{"formula": "AgCu2PS4", "sg": "Pmn21", "case": "-1.6% biaxial strain in the (001) plane", "xc": "DFT-PBEsol", "calculated direct band gap [eV]": 1.321}
{"formula": "Al5BN6", "sg": "P31m, No. 157", "case": "uniaxial [0001] strain of +1%", "xc": "DFT-PBEsol", "remark": "without LO-TO splitting", "top zone-centre optical mode [cm⁻¹]": 795}
{"formula": "Al4BAs5", "sg": "R3m, No. 160", "xc": "GFN1-xTB (tight binding)", "single-crystal elastic constant C44 [GPa]": 21.40, "ν_VRH": 0.350, "empirically predicted hardness H_V [GPa]": 3.994, "longitudinal wave velocity of the polycrystalline aggregate [km s⁻¹]": 5.290, "transverse wave speed c_T in a polycrystalline solid [km s⁻¹]": 2.540, "Debye temperature (elastic) [K]": 313.3}
{"formula": "CaPdGa6", "sg": "P4/mmm, No. 123", "xc": "r2SCAN+rVV10+SOC", "heat of formation [eV/atom]": -0.46}
{"formula": "Ta2CO", "sg": "P-3m1", "xc": "DFT-r2SCAN", "heat of formation [eV/atom]": -0.96}
{"formula": "LaYCo", "sg": "Immm, No. 71", "case": "under an applied pressure of 8 GPa", "xc": "DFT-r2SCAN", "lattice parameter along the a axis [Å]": 3.492, "b [Å]": 6.739, "lattice parameter c [Å]": 11.49, "ρ_calc [g/cm^3]": 7.041, "average nearest-neighbor distance [Å]": 2.587, "minimum first-shell distance around Co [Å]": 2.497}
{"formula": "HfSnTe4", "sg": "C2/m, No. 12", "xc": "rVV10", "V/N [Å³/atom]": 32.7}
{"formula": "HfZrO4", "sg": "Pmmn, No. 59", "xc": "DFT-r2SCAN", "remark": "without LO-TO splitting", "top zone-centre optical mode [cm⁻¹]": 668}